When a (010)-oriented intermetallic VW3 surface [Cmmm] (film 6.7 angstroms in thickness) is calculated with DFT (r2SCAN), the work function Φ is 4.95 eV.
When the (100) surface of D022-TiGa3 [I4/mmm] (7.5 Å film) is calculated with DFT-PBEsol, the work function Φ is 4.43 eV.
We ran DFT-PBEsol on a (0001)-oriented C40 vanadium disilicide surface [P6_222] (film 10.6 angstroms in thickness) and found that its work function Φ is 4.19 eV. In experiments on VSi2 (P6222), the work function is 3.2 eV (298 K).
When the (010) face of NbTiO4 (niobium titanium oxide) [Cmmm] (film 10.2 angstroms in thickness) is calculated with DFT-PBE, the work function Φ is 4.22 eV.
We ran DFT-PBEsol on the (010) face of TaWN2 (tantalum tungsten nitride) [Cm] (film 7.6 angstroms in thickness) and found that its work function Φ is 3.99 eV.
When a (111)-oriented potassium surface [Im-3m] (film 16.8 angstroms in thickness) is calculated with DFT-PBE (remark: doubtful: the k-mesh, or the interpolation on it, may be too coarse), the work function Φ is 2.21 eV. In experiments on K (bcc, Im-3m), the work function is 2.22 eV (photoelectric).
When the (010) face of mohite (dicopper tin trisulfide) (film 5.7 angstroms in thickness) is calculated with PBE+D3(BJ) (remark: doubtful), the work function Φ is 4.92 eV.
We ran PBE+D2 on the (100) face of CaFeCoP2 (calcium iron cobalt phosphide) [I-4m2] (film 3.8 angstroms in thickness) (remark: doubtful) and found that its work function Φ is 4.13 eV.
When the (11-20) face of CoNiSi4 (cobalt nickel silicide) [R-3m] (film 7.5 angstroms in thickness) is calculated with DFT (LDA), the work function Φ is 5.21 eV.
When a sheet of YCI [C2/m] (1 layer) is calculated with DFT (LDA), the work function Φ is 4.66 eV.
We ran PBE+D3(BJ) on an isolated sheet of CSSiZn [R3m] (N = 2 layers) (remark: doubtful) and found that its work function Φ is 3.94 eV.
We ran DFT (r2SCAN) on the (100) surface of ZrCuSiP [P4/nmm] (3.6 Å film) and found that its work function Φ is 4.67 eV.